DFT results

crystal & case & theory & remark & result \\
\hline
bis(1-dimethylamino-2-propoxo)copper adsorbed on α-cristobalite SiO2(101) with 4.9 single silanols per nm² & not dissociated, surface concentration 0.61E14 cm-2 & r2SCAN+rVV10 & this method missed its lab check & energy of adsorption, negative when adsorption is favorable -1.93 eV \\
Al(CH3CH(CH2)CH3)2(Me-amd) adsorbed on Al-terminated RuAl(100) & Me-amd: N,N'-dimethylacetamidinate & rev-vdW-DF2 & this method missed its lab check & Ead (negative = bound) -1.86 eV; formation energy relative to Al(s), CH₄(g), NH₃(g) and H₂(g) 6.58 eV \\
Mn₂(CO)₁₀ on the hydroxylated (0001) face of alpha-phase Al₂O₃ bearing 15.3 bridging OH nm⁻² & not dissociated, surface concentration 0.73E14 cm-2 & r2SCAN+rVV10 & not checked against measurements & energy of adsorption, negative when adsorption is favorable -0.63 eV \\
SiCl₂ on a Si(100)-(2×1) slab whose dimers each hold one OH and one H, with all OH on the same side of the row & not dissociated, surface concentration 0.85E14 cm-2 & HSE06-D3//r2SCAN+rVV10 & not checked against measurements; at best metastable, as a reacted form is lower in r2SCAN+rVV10 & energy of adsorption, negative when adsorption is favorable -1.30 eV \\
CHD* on Ru(101̄1) & chd: 1,3-cyclohexadiene & r2SCAN+rVV10//rev-vdW-DF2 & the same calculation in rev-vdW-DF2 missed its lab check; some starts fell apart, so it may be short-lived & Ead (negative = bound) -3.18 eV; formation energy w.r.t. CH₄(g) + H₂(g) 4.22 eV \\
Hf(NMe2)4 adsorbed on hydroxylated monoclinic HfO2(-111), with 2.3 terminal OH, 2.3 bridging OH and 2.3 H2O per nm² & coverage 0.76 per nm², intact & RPA@PBEsol//r2SCAN+rVV10 & not checked against measurements; at best metastable, as a reacted form is lower in r2SCAN+rVV10; a bond of the surface opens & energy of adsorption, negative when adsorption is favorable -1.28 eV \\
adsorbed CH₃I on the Al-terminated γ-TiAl(110) surface & - & rev-vdW-DF2 & this method missed its lab check & Ead (negative = bound) -0.42 eV; E_form (ref. CH₄(g), HI(g), H₂(g)) 0.24 eV \\
In(NMe2)3 adsorbed on bare amorphous InGaZnO4 & coverage 0.86 per nm², intact & r2SCAN+rVV10 & not checked against measurements; one small patch, and a learned potential made the glass; counts from the monomer, though the vapour can be largely dimers & energy of adsorption, negative when adsorption is favorable -4.78 eV \\
AsH₃ on a-Si₃N₄ with 4.3 NH₂ and 4.3 NH per nm² & not dissociated, surface concentration 0.86E14 cm-2 & rev-vdW-DF2//r2SCAN+rVV10 & not checked against measurements; one small patch, and a learned potential made the glass; the surface is metastable, as it has a lower form & energy of adsorption, negative when adsorption is favorable -0.33 eV \\
MoCl₅ adsorbed on Mo(110) with an H precoverage of 5.3 nm⁻² & supercell area of 1.12 nm² & optB88-vdW//rev-vdW-DF2 & the same calculation in rev-vdW-DF2 missed its lab check on clean surfaces; it may split as it lands & Ead (negative = bound) -6.26 eV \\
vtms adsorbed on Cu(111) & vtms: vinyltrimethylsilane, SiC5H12 & rev-vdW-DF2 & this method missed its lab check & Ead (negative = bound) -0.59 eV; E_form (ref. CH₄(g), SiH₄(g), H₂(g)) 2.55 eV \\
EtSH adsorbed on hydroxylated anatase TiO2(001), with 4.7 terminal OH per nm² & not dissociated, surface concentration 0.78E14 cm-2 & ωB97M-V//r2SCAN+rVV10 & not checked against measurements; the real surface's reconstruction is left out & energy of adsorption, negative when adsorption is favorable -0.64 eV \\